DFT results

[HSE] Cl1 Hf1 S2 Tl1 (P21/m, #11) (remark: doubtful): orientationally averaged effective hole mass (harmonic average) = 0.889 m₀
[SevenNet-0 (machine-learned potential)] As1 Ge2 La4 Ni4 P1 (Imm2, #44): Hill shear modulus = 24.77 GPa, Young's modulus (Voigt–Reuss–Hill average) = 68.33 GPa, highest phonon frequency at q = 0 for the cell used in the calculation = 263.0 cm-1, alloy formation enthalpy from the P-6m2 parent compounds La2Ni2GeAs and La2Ni2GeP = -2.123 meV/atom, Poisson's ratio (Voigt–Reuss–Hill average) = 0.380, vL (polycrystal) = 4.282 km s⁻¹